Simulation summary

Within r²SCAN+U, monoclinic Sc11VW12O48 [P2/m] is found to have an elastic shear modulus of 102 GPa and a Young's modulus E of 264 GPa.
Within r²SCAN+U, monoclinic CaLaFeMoO6 [P2_1] is found to have an elastic shear modulus of 75 GPa and a Young's modulus E of 197 GPa.
triclinic Rb2Ga2B2P4O16(OH)2 [P1] was studied in r²SCAN, where its elastic shear modulus equals 44 GPa and its Young's modulus E equals 112 GPa.
monoclinic SrPt2Bi2 [P2_1/m] was studied in r²SCAN, where its elastic shear modulus equals 18 GPa and its Young's modulus E equals 50 GPa.
monoclinic Mn3As2 [C2/m] was studied in r²SCAN, where its elastic shear modulus equals 38 GPa and its Young's modulus E equals 95 GPa.
Within r²SCAN+rVV10, tetragonal Hg4Cd6SnSe12 [P-42m] is found to have an elastic shear modulus of 14 GPa and a Young's modulus E of 37 GPa.
Within r²SCAN, orthorhombic SrCu6Ga6 [Immm] is found to have an elastic shear modulus of 60 GPa and a Young's modulus E of 149 GPa.
tetragonal Y3Si6N11 [P4bm] was studied in r²SCAN+rVV10, where its elastic shear modulus equals 103 GPa and its Young's modulus E equals 252 GPa.
monoclinic SmSnF7 [P2_1/c] was studied in r²SCAN, where its elastic shear modulus equals 33 GPa and its Young's modulus E equals 81 GPa.
Within r²SCAN+rVV10, tetragonal Zr5SiSb2 [I4/mcm] is found to have an elastic shear modulus of 67 GPa and a Young's modulus E of 171 GPa.
Within r²SCAN+U, orthorhombic Gd4Mo4O11 [Pbam] is found to have an elastic shear modulus of 59 GPa and a Young's modulus E of 153 GPa.
triclinic Hg3Cd8TaSe12 [P1] was studied in r²SCAN+rVV10, where its elastic shear modulus equals 12 GPa and its Young's modulus E equals 33 GPa.
Within r²SCAN, orthorhombic LaSb3O9 [Cmcm] is found to have an elastic shear modulus of 62 GPa and a Young's modulus E of 163 GPa.
orthorhombic Si2Se [Cmcm] was studied in r²SCAN+D4, where its elastic shear modulus equals 26 GPa and its Young's modulus E equals 63 GPa.
Within r²SCAN, trigonal Re2Fe7 [P-3m1] is found to have an elastic shear modulus of 81 GPa and a Young's modulus E of 218 GPa.
Within r²SCAN+rVV10, orthorhombic Er2CoGe6 [Amm2] is found to have an elastic shear modulus of 60 GPa and a Young's modulus E of 149 GPa.
Within r²SCAN+U+rVV10, calcite-type FeBO3 is found to have an elastic shear modulus of 105 GPa and a Young's modulus E of 269 GPa. In the lab, FeBO3 (R-3c) shows a shear modulus of 115.1 GPa (trigonal, 298 K, Hill average of single-crystal stiffnesses, Brillouin scattering).
monoclinic YAgGa [C2/m] was studied in r²SCAN, where its elastic shear modulus equals 43 GPa and its Young's modulus E equals 111 GPa.
Within r²SCAN, monoclinic Y4BeI5 [C2/m] is found to have an elastic shear modulus of 17 GPa and a Young's modulus E of 42 GPa.
Within r²SCAN, NaAlSe2 [I4/mcm] is found to have an elastic shear modulus of 12 GPa and a Young's modulus E of 32 GPa.
trigonal Hf2C [P-3m1] was studied in r²SCAN, where its elastic shear modulus equals 65 GPa and its Young's modulus E equals 171 GPa.
Within GGA-PBEsol, layered perovskite Sr2MoO4 [I4/mmm] is found to have an elastic shear modulus of 74 GPa and a Young's modulus E of 192 GPa.
Within r²SCAN, NiRu2Al3 [Cmmm] is found to have an elastic shear modulus of 127 GPa and a Young's modulus E of 316 GPa.
NiAs-type ZrTe was studied in r²SCAN, where its elastic shear modulus equals 57 GPa and its Young's modulus E equals 143 GPa.